{"formula": "GaAl₂N₃", "sg": "Cm", "xc": "r2SCAN meta-GGA", "average frequency weighted by the Ga partial VDOS [cm⁻¹]": 247, "average frequency weighted by the Al partial VDOS [cm⁻¹]": 433, "average frequency weighted by the N partial VDOS [cm⁻¹]": 617}
{"formula": "Y2Cu2O2TeSe", "sg": "P4mm", "case": "electrons", "xc": "HSE06 + spin-orbit coupling", "thermoelectric power (TEP) at 900 K with doping of 1e+18 per cubic centimetre [uV/K]": -542, "thermoelectric power (TEP) at 900 K with doping of 1e+19 per cubic centimetre [uV/K]": -349, "thermoelectric power (TEP) at 900 K with doping of 1e+20 per cubic centimetre [uV/K]": -192, "thermoelectric power (TEP) at 900 K with doping of 1e+21 per cubic centimetre [uV/K]": -130}
{"formula": "ZnSnVF₆", "sg": "P3̄1c", "xc": "r2SCAN+U and HSE06", "high-frequency relative permittivity": 2.70, "vibrational part of the static dielectric constant": 15.3, "refractive index": 1.64, "n_max − n_min": 0.008, "below-gap reflectance": 0.059, "electronic dipole polarizability [Å³ per formula unit]": 11.2}
{"formula": "lanthanum yttrium oxide", "sg": "C2", "xc": "r2SCAN meta-GGA", "phonon frequency ω of the mode with the highest Raman intensity [cm⁻¹]": 324, "area percentage of the strongest Raman peak": 14, "absolute Raman efficiency of the dominant peak [×10⁻⁹ per cm per sr]": 54, "combined scattering efficiency of all Raman-active modes [×10⁻⁹ per cm per sr]": 390, "isotropic average of the electronic dielectric tensor": 3.90}
{"formula": "beta-Cu2HgI4", "sg": "I-42m", "xc": "r2SCAN+rVV10", "root-mean-square displacement of copper along the c axis at 298 K [Å]": 0.178, "Cu RMS displacement ⊥ c at 298 K [Å]": 0.170, "root-mean-square displacement of mercury along the c axis at 298 K [Å]": 0.166, "Hg RMS displacement ⊥ c at 298 K [Å]": 0.182, "root-mean-square displacement of iodine along the c axis at 298 K [Å]": 0.151, "I RMS displacement ⊥ c at 298 K [Å]": 0.142}
{"formula": "Nb₅Ge₃", "sg": "I4/mcm", "case": "for T = 300 K", "xc": "r2SCAN meta-GGA", "heat-carrier mean free path (median) [nm]": 29, "median group velocity v_g of the heat carriers [km/s]": 2.9, "κ-weighted median phonon relaxation time [ps]": 12}
{"formula": "germanium telluride", "sg": "Pnma", "xc": "r2SCAN + spin-orbit coupling", "remark": "The undoped crystal's own electrons and holes change the coefficient by 10 μV/K or more up to 10¹⁹ per cm³ at 600 K and up to 10²⁰ at 900 K, and the second set's often at heavier doping and lower temperature too. Those values, of which some even have their sign reversed, hang on the gap, and on giving electrons and holes the same relaxation time. r2SCAN usually makes a gap too narrow. HSE06 gives these bands a gap of 0.48 eV", "σ/τ at zero doping and T = 300 K [×10¹⁸ per Ω m s]": 0.014, "σ/τ at zero doping and T = 600 K [×10¹⁸ per Ω m s]": 0.53, "σ/τ at zero doping and T = 900 K [×10¹⁸ per Ω m s]": 2.3}
{"formula": "SZO", "sg": "Cmcm", "xc": "r2SCAN meta-GGA", "relative change in cell parameter a (%) for a relative volume change of 1%": 0.38, "Δb/b (%) per 1% ΔV/V": 0.30, "Δc/c (%) per 1% ΔV/V": 0.32}